Relaxed structures from a DFT study of the ligand transfer F* + SiBr(CH3)3 → Br* + SiF(CH3)3, which hands Br to a top Ga atom (originally bonded to 3 F and 2 O) on fluorinated β-Ga2O3(010), with 11.6 F per nm²

They can include metastable forms and reference structures, such as a clean host or a free molecule. Learned potentials proposed many of the starting structures, and made any amorphous part.

A slab (BrC3F32Ga48H9O56Si), relaxed in r2SCAN+rVV10 with the first 48 atoms held:
150
Lattice="11.595 0 0 -2.9132 11.8541 0 0 0 27.5" pbc="T T F"
F 0.421 1.846 6.002
F 6.207 1.847 6.006
F 2.45 10.017 6.001
F 8.243 10.016 6
F 1.438 5.93 6.186
F 7.235 5.929 6.186
F 4.337 5.929 6.371
F 10.134 5.93 6.371
Ga 0.072 5.023 7.224
Ga 5.868 5.022 7.224
Ga 2.802 6.839 7.224
Ga 8.6 6.838 7.224
F 1.545 0.019 7.572
F 7.342 0.02 7.572
Ga 1.18 1.976 7.566
Ga 6.975 1.976 7.567
O 1.456 3.825 7.609
F 4.438 3.794 7.647
O 7.253 3.825 7.608
F 10.237 3.793 7.646
O 1.418 8.035 7.608
O 7.216 8.034 7.609
F -1.565 8.067 7.646
F 4.232 8.066 7.645
Ga 1.692 9.885 7.566
Ga 7.489 9.884 7.566
F 1.327 11.842 7.574
F 7.126 11.844 7.573
O 0.003 5.939 8.832
O 2.871 5.923 8.832
O 5.801 5.938 8.832
O 8.669 5.922 8.832
O 2.711 2.022 8.922
O 8.508 2.022 8.923
Ga 2.882 4.02 8.894
Ga 8.68 4.019 8.893
Ga -0.009 7.841 8.893
Ga 5.79 7.84 8.894
O 0.161 9.838 8.921
O 5.959 9.839 8.92
Ga 4.268 1.071 9.055
Ga 10.066 1.071 9.054
O 0.104 1.823 9.086
O 5.9 1.823 9.087
O 2.77 10.037 9.085
O 8.567 10.038 9.085
Ga -1.396 10.79 9.053
Ga 4.402 10.79 9.053
Ga -0.033 4.85 10.321
Ga 5.763 4.843 10.314
Ga 2.906 7.017 10.314
Ga 8.711 7.008 10.324
O 4.158 3.965 10.374
O 9.956 3.969 10.373
O -1.283 7.894 10.376
O 4.513 7.895 10.372
O 1.541 3.848 10.471
O 7.333 3.84 10.472
O 1.339 8.024 10.47
O 7.134 8.006 10.466
O 4.267 0.08 10.615
O 10.065 0.057 10.585
Ga 1.345 1.859 10.562
Ga 7.13 1.853 10.568
Ga 1.528 10.02 10.568
Ga 7.329 10 10.556
O -1.393 11.804 10.581
O 4.411 11.798 10.584
Ga 2.988 4.077 11.891
Ga 8.784 4.066 11.89
O 0.063 5.881 11.856
O 5.858 5.86 11.856
O 2.815 5.993 11.852
O 8.602 5.978 11.861
Ga -0.106 7.8 11.895
Ga 5.691 7.774 11.883
O 2.794 2.082 12
O 8.593 2.08 11.984
O 0.083 9.795 11.986
O 5.885 9.768 11.977
Ga 10.167 1.081 12.123
O 5.969 1.949 12.098
O 0.174 1.967 12.079
O 2.689 9.935 12.093
O 8.504 9.888 12.07
Ga -1.493 10.781 12.117
Ga 4.314 10.774 12.123
Ga 4.362 1.067 12.201
O 4.212 4.108 13.384
O 10.02 4.116 13.368
Ga 5.855 4.832 13.376
Ga 0.052 4.876 13.389
Ga 2.809 7.038 13.362
Ga 8.613 6.977 13.399
O -1.357 7.736 13.367
O 4.456 7.754 13.358
O 1.606 3.926 13.517
O 7.418 3.899 13.529
O 7.062 7.935 13.521
O 1.243 7.963 13.504
Ga 7.228 9.939 13.543
O 1.452 0.009 13.608
Ga 1.456 1.912 13.562
Ga 7.256 1.893 13.565
Ga 1.43 9.985 13.596
O 4.385 11.849 13.613
O 7.223 11.842 13.608
O 4.334 0.039 13.752
F -0.104 2.145 14.802
F 5.725 2.124 14.833
F 5.881 5.93 14.845
F 2.756 5.971 14.84
O -0.008 9.737 14.841
F 2.996 9.669 14.774
O 5.823 9.727 14.845
F 8.769 9.697 14.805
O 2.845 2.144 14.874
O 8.675 2.102 14.861
Ga 8.951 3.948 14.888
Ga 3.084 3.996 14.874
F 0.086 5.943 14.881
F 8.579 5.903 14.895
Ga -0.271 7.896 14.876
Ga 5.544 7.883 14.868
Ga 10.078 0.906 15.214
Ga -1.41 10.925 15.201
Ga 4.457 10.917 15.215
Ga 4.242 0.991 15.402
F 3.087 11.76 16.123
F 8.659 11.848 16.071
H 6.75 3.588 16.27
F -0.157 11.814 16.272
F 5.873 11.829 16.265
F 9.77 4.073 16.436
F 3.694 4.297 16.485
F 4.922 7.71 16.493
F -1.017 7.752 16.452
H 5.914 4.921 17.08
C 6.661 4.141 17.209
H 7.629 4.585 17.461
Br 4.357 1.68 17.869
H 7.798 1.173 18.009
Si 6.198 2.959 18.546
C 7.52 1.72 18.911
H 8.408 2.248 19.271
H 7.212 1.001 19.671
H 4.663 4.442 19.765
C 5.496 3.795 20.042
H 6.272 4.417 20.496
H 5.153 3.08 20.791

A slab (BrC3F32Ga48H9O56Si), relaxed in r2SCAN+rVV10 with the first 48 atoms held:
150
Lattice="11.595 0 0 -2.9132 11.8541 0 0 0 27.5" pbc="T T F"
F 0.421 1.846 6.002
F 6.207 1.847 6.006
F 2.45 10.017 6.001
F 8.243 10.016 6
F 1.438 5.93 6.186
F 7.235 5.929 6.186
F 4.337 5.929 6.371
F 10.134 5.93 6.371
Ga 0.072 5.023 7.224
Ga 5.868 5.022 7.224
Ga 2.802 6.839 7.224
Ga 8.6 6.838 7.224
F 1.545 0.019 7.572
F 7.342 0.02 7.572
Ga 1.18 1.976 7.566
Ga 6.975 1.976 7.567
O 1.456 3.825 7.609
F 4.438 3.794 7.647
O 7.253 3.825 7.608
F 10.237 3.793 7.646
O 1.418 8.035 7.608
O 7.216 8.034 7.609
F -1.565 8.067 7.646
F 4.232 8.066 7.645
Ga 1.692 9.885 7.566
Ga 7.489 9.884 7.566
F 1.327 11.842 7.574
F 7.126 11.844 7.573
O 0.003 5.939 8.832
O 2.871 5.923 8.832
O 5.801 5.938 8.832
O 8.669 5.922 8.832
O 2.711 2.022 8.922
O 8.508 2.022 8.923
Ga 2.882 4.02 8.894
Ga 8.68 4.019 8.893
Ga -0.009 7.841 8.893
Ga 5.79 7.84 8.894
O 0.161 9.838 8.921
O 5.959 9.839 8.92
Ga 4.268 1.071 9.055
Ga 10.066 1.071 9.054
O 0.104 1.823 9.086
O 5.9 1.823 9.087
O 2.77 10.037 9.085
O 8.567 10.038 9.085
Ga -1.396 10.79 9.053
Ga 4.402 10.79 9.053
Ga 5.764 4.844 10.314
Ga -0.033 4.851 10.322
Ga 2.906 7.017 10.315
Ga 8.71 7.009 10.325
O 4.159 3.965 10.368
O 9.957 3.97 10.37
O -1.282 7.894 10.376
O 4.512 7.896 10.373
O 1.54 3.848 10.47
O 7.333 3.841 10.471
O 1.339 8.025 10.471
O 7.134 8.008 10.468
O 4.268 0.078 10.614
O 10.065 0.056 10.586
Ga 1.345 1.857 10.562
Ga 7.131 1.852 10.567
Ga 1.53 10.02 10.569
Ga 7.33 10 10.557
O -1.393 11.802 10.582
O 4.412 11.797 10.585
Ga 2.988 4.075 11.881
Ga 8.785 4.066 11.887
O 0.069 5.881 11.856
O 5.863 5.865 11.855
O 2.816 5.993 11.854
O 8.603 5.98 11.862
Ga -0.105 7.799 11.895
Ga 5.688 7.776 11.885
O 2.794 2.079 11.998
O 8.593 2.079 11.981
O 0.084 9.792 11.989
O 5.883 9.767 11.983
Ga 10.167 1.08 12.125
O 5.971 1.947 12.096
O 0.174 1.964 12.078
O 2.69 9.936 12.096
O 8.503 9.886 12.073
Ga -1.493 10.779 12.118
Ga 4.315 10.778 12.127
Ga 4.363 1.066 12.198
O 4.226 4.102 13.355
O 10.027 4.116 13.355
Ga 5.864 4.835 13.374
Ga 0.059 4.873 13.388
Ga 2.81 7.027 13.371
Ga 8.615 6.976 13.403
O -1.355 7.734 13.369
O 4.457 7.743 13.368
O 1.614 3.923 13.512
O 7.425 3.9 13.526
O 7.063 7.935 13.531
O 1.251 7.962 13.51
Ga 7.226 9.937 13.548
O 1.454 0.007 13.609
O 7.296 0 13.617
Ga 1.458 1.911 13.561
Ga 7.255 1.899 13.565
Ga 1.432 9.987 13.597
O 7.222 11.838 13.611
O 4.332 0.041 13.749
F -0.095 2.134 14.797
F 5.724 2.134 14.832
O 8.69 2.103 14.847
O -0.006 9.735 14.841
F 3 9.675 14.781
F 8.772 9.696 14.807
O 2.846 2.146 14.88
Ga 8.968 3.947 14.883
Ga 3.117 3.986 14.851
F 0.1 5.946 14.875
F 2.76 5.948 14.851
F 5.894 5.923 14.853
F 8.583 5.897 14.898
Ga -0.267 7.895 14.877
Ga 5.545 7.884 14.877
O 5.819 9.731 14.854
Ga 10.079 0.901 15.217
Ga -1.407 10.925 15.201
Ga 4.451 10.928 15.222
Ga 4.252 0.995 15.401
F 3.052 11.775 16.113
F 8.657 11.843 16.075
F -0.148 11.812 16.268
F 5.847 11.851 16.273
F 9.901 4.081 16.365
F 3.925 4.278 16.382
H 6.385 4.277 16.453
F -1.007 7.747 16.456
F 4.913 7.7 16.497
H 7.369 2.81 16.789
C 6.945 3.725 17.208
H 7.763 4.345 17.588
Br 4.308 1.672 17.902
H 4.424 5.306 18.454
Si 5.831 3.298 18.616
C 4.823 4.701 19.268
H 7.281 1.52 19.531
C 6.734 2.368 19.945
H 3.995 4.351 19.887
H 5.466 5.328 19.893
H 7.456 3.034 20.426
H 6.053 1.997 20.712

A slab (BrF31Ga48O56), relaxed in r2SCAN+rVV10 with the first 48 atoms held:
136
Lattice="11.595 0 0 -2.9132 11.8541 0 0 0 27.5" pbc="T T F"
F 0.421 1.846 6.002
F 6.207 1.847 6.006
F 2.45 10.017 6.001
F 8.243 10.016 6
F 1.438 5.93 6.186
F 7.235 5.929 6.186
F 4.337 5.929 6.371
F 10.134 5.93 6.371
Ga 0.072 5.023 7.224
Ga 5.868 5.022 7.224
Ga 2.802 6.839 7.224
Ga 8.6 6.838 7.224
F 1.545 0.019 7.572
F 7.342 0.02 7.572
Ga 1.18 1.976 7.566
Ga 6.975 1.976 7.567
O 1.456 3.825 7.609
F 4.438 3.794 7.647
O 7.253 3.825 7.608
F 10.237 3.793 7.646
O 1.418 8.035 7.608
O 7.216 8.034 7.609
F -1.565 8.067 7.646
F 4.232 8.066 7.645
Ga 1.692 9.885 7.566
Ga 7.489 9.884 7.566
F 1.327 11.842 7.574
F 7.126 11.844 7.573
O 0.003 5.939 8.832
O 2.871 5.923 8.832
O 5.801 5.938 8.832
O 8.669 5.922 8.832
O 2.711 2.022 8.922
O 8.508 2.022 8.923
Ga 2.882 4.02 8.894
Ga 8.68 4.019 8.893
Ga -0.009 7.841 8.893
Ga 5.79 7.84 8.894
O 0.161 9.838 8.921
O 5.959 9.839 8.92
Ga 4.268 1.071 9.055
Ga 10.066 1.071 9.054
O 0.104 1.823 9.086
O 5.9 1.823 9.087
O 2.77 10.037 9.085
O 8.567 10.038 9.085
Ga -1.396 10.79 9.053
Ga 4.402 10.79 9.053
Ga -0.033 4.852 10.324
Ga 5.764 4.85 10.324
Ga 2.907 7.01 10.322
Ga 8.705 7.009 10.323
O 4.157 3.974 10.381
O 9.956 3.972 10.374
O -1.285 7.89 10.374
O 4.513 7.889 10.373
O 7.337 3.849 10.47
O 1.539 3.851 10.472
O 1.335 8.012 10.469
O 7.132 8.011 10.47
O 4.266 0.062 10.591
O 10.062 0.06 10.588
Ga 1.344 1.86 10.558
Ga 7.138 1.858 10.561
Ga 1.532 10.003 10.561
Ga 7.33 10.002 10.561
O -1.391 11.8 10.587
O 4.406 11.799 10.588
Ga 2.988 4.078 11.905
Ga 8.786 4.078 11.892
O 0.066 5.873 11.867
O 5.86 5.869 11.869
O 2.809 5.99 11.865
O 8.605 5.99 11.866
Ga -0.115 7.786 11.892
Ga 5.684 7.783 11.891
O 2.793 2.088 11.976
O 8.59 2.085 11.982
O 0.083 9.776 11.981
O 5.882 9.775 11.983
Ga 4.363 1.082 12.135
Ga 10.161 1.082 12.13
O 0.171 1.964 12.076
O 5.968 1.966 12.08
O 2.704 9.894 12.079
O 8.5 9.896 12.078
Ga -1.49 10.776 12.127
Ga 4.309 10.776 12.129
O 4.214 4.126 13.4
O 10.025 4.114 13.368
Ga 0.063 4.865 13.403
Ga 5.855 4.858 13.403
Ga 2.814 7.007 13.394
Ga 8.612 6.998 13.401
O -1.352 7.751 13.368
O 4.449 7.751 13.367
Ga 1.447 1.912 13.549
O 1.617 3.911 13.542
O 7.416 3.911 13.531
O 1.255 7.955 13.531
O 7.057 7.952 13.534
O 1.458 0.009 13.617
O 7.263 0.01 13.619
Ga 7.251 1.912 13.556
Ga 1.427 9.948 13.56
Ga 7.226 9.947 13.56
O 1.422 11.846 13.625
O 7.214 11.849 13.621
F -0.106 2.139 14.807
O 2.886 2.094 14.802
F 5.702 2.132 14.802
O 8.677 2.107 14.841
F 2.987 9.72 14.808
F 8.782 9.723 14.808
O 0.001 9.756 14.847
O 5.799 9.754 14.847
Ga 3.134 3.949 14.924
Ga 8.948 3.956 14.884
F 0.087 5.95 14.882
F 2.776 5.936 14.875
F 5.9 5.949 14.879
F 8.586 5.915 14.881
Ga -0.274 7.907 14.886
Ga 5.527 7.906 14.883
Ga 4.266 0.912 15.235
Ga 10.061 0.912 15.228
Ga -1.382 10.954 15.228
Ga 4.416 10.951 15.228
F 0.001 0.004 16.082
F 5.803 0.001 16.086
F 2.896 0.01 16.269
F 8.698 0.005 16.267
F 9.695 4.089 16.454
F -1.025 7.775 16.455
F 4.779 7.755 16.453
Br 3.918 4.053 17.063
